{"compound": "SrSnH6", "space_group": "#225", "method": "HSE06", "remark": "without LO-TO splitting", "highest Γ-point phonon frequency [cm-1]": 1841}